First-principles data

[r²SCAN+D3(BJ)] CaO4Sc2 (space group Fd-3m): CBM effective mass = 0.87 m0
[PBEsol] Pd2AuSn2 (space group P3m1): formation energy from the elements = -0.42 eV atom⁻¹
[AM05] Mo2IrZn (space group P4/mmm) (remark: doubtful: it includes the strain energy of another functional's geometry): formation energy from the elements = 0.04 eV atom⁻¹
[MACE-MPA-0 (machine-learned potential)] GeMg3O (space group Imma) (remark: doubtful): volume per atom = 15.6 A^3/atom
[SevenNet-l3i5 (machine-learned potential)] LaPdMgGa2 (space group F222): formation energy from the elements = -0.67 eV atom⁻¹
[MACE-MPA-0 (machine-learned potential)] ordered Cd0.2Zn0.8Te (space group P3m1) (remark: without LO-TO splitting): ω_max(Γ) = 182 cm^-1
[PBEsol] ordered Ta0.5Nb2.5N5 (space group Cm): formation energy from the elements = -1.00 eV atom⁻¹
[PBEsol] O5SeTi6 (space group P-62m), +2% biaxial strain in the (10-10) plane, other dimensions held: minimum optical phonon frequency ω_min at the Γ point (imaginary modes negative) = 147.1 cm^-1
[r2SCAN] CSi7 (space group P-4m2): volume per atom = 17.4 A^3/atom
[SCAN] δ-Al3Ni2 (space group P-3m1): formation energy from the elements = -0.72 eV atom⁻¹; vs measured: formation enthalpy -282.4 kJ/mol (hexagonal, 298 K)
[r2SCAN] AlMgZr6 (space group P4/mmm): volume per atom = 21.7 A^3/atom
[r2SCAN] IrRbSe2 (space group P-3m1): volume per atom = 24.5 A^3/atom
[PBEsol+DMFT] CuMn4Zr (space group F-43m): largest long-lived d-shell local moment in the paramagnetic state = 0.766 μB, largest instantaneous d-shell magnetic moment = 2.189 μB, mass enhancement m*/m = 1.861
[HSE06] La3LuO6 (space group P3m1), at 15 GPa: volume per atom = 14.0 A^3/atom
[MACE-MPA-0 (machine-learned potential)] CdMg3ZnS2Te3 (space group Cm), -0.8% biaxial strain in the (001) plane: volume per atom = 29.1 A^3/atom
[r2SCAN] ordered SnS0.25Se0.5Te0.25 (space group C2/m): calculated electronic band gap = 0.00 eV
[r2SCAN] antiferroelectric CKN: volume per atom = 22.5 A^3/atom
[PET-MAD-S 1.6 (machine-learned potential)] AgGaSc2 (space group Fm-3m): formation energy from the elements = -0.51 eV atom⁻¹
[HSE06] AgSn (space group Cmcm) (remark: doubtful: it relaxed to a cell whose proportions differ from the given one's by over 8%): electronic density of states near the Fermi level (within about 0.2 eV) = 0.325 states/eV per atom, average band velocity magnitude at EF = 10.76 10⁵ m/s
[AM05] BaSi2 (space group P6/mmm), +0.5% uniaxial strain along [11-20]: calculated electronic band gap = 0.00 eV; vs measured: unstrained BaSi2 (orthorhombic): band gap 1.3 eV (polycrystal, resistivity vs temperature)
[r2SCAN] GeIn2N4Zn (space group Pm): calculated Eg (direct) = 0.165 eV
[r2SCAN] CdPb2S3 (space group Immm), +0.8% biaxial strain in the (001) plane: a = 4.088 angstrom, b-axis length = 5.941 angstrom, lattice parameter c = 12.24 angstrom, mass density = 6.961 g/cm3, mean nearest-neighbor separation = 2.808 angstrom, distance from sulfur to the closest atom in its first coordination shell = 2.732 angstrom
[LDA] Ca2CdTe2S (space group Immm): calculated Eg (direct) = 1.399 eV
[PBEsol+DMFT] Al2Mo3Nb3 (space group R32), on the lattice of W3Mo3Al2: largest long-lived d-shell local moment in the paramagnetic state = 0.138 μB, largest instantaneous d-shell magnetic moment = 1.753 μB, mass enhancement m*/m = 1.109
[HSE06] BaO6SW (space group P3): volume per atom = 16.0 A^3/atom
[LDA] Ge3S4Se2 (space group P3m1): electronic density of states near the Fermi level (within about 0.2 eV) = 0.159 states/eV per atom
[LDA] ZrVSe2Te2 (space group P3m1): electronic density of states near the Fermi level (within about 0.2 eV) = 0.554 states/eV per atom, spin polarization ratio near the Fermi energy = 11.54 %, maximum site-projected spin moment = 0.840 μB
[PET-MAD-S 1.6 (machine-learned potential)] AsB3N2 (space group C222): formation energy from the elements = -0.20 eV atom⁻¹
[LDA] N2SiZn (space group R-3m), +1% uniaxial strain along [11-20], other dimensions held: E_strain = 1.491 meV per atom, uniaxial stress σ (positive in tension) = 5.612 GPa
[r²SCAN+D3(BJ)-ATM] Li2NaO3 (space group R32): CBM effective mass = 0.69 m0
[PBEsol] KNa2AuSe2 (space group Pnnm): bulk modulus K = 21 GPa
[HSE06] Ba2PbSe3SrTe (space group Pm): mass density = 5.556 g/cm3, mean nearest-neighbor separation = 3.192 angstrom, a = 7.992 angstrom, b-axis length = 4.617 angstrom, lattice parameter c = 8.019 angstrom, lattice parameter β (conventional cell) = 109.4 deg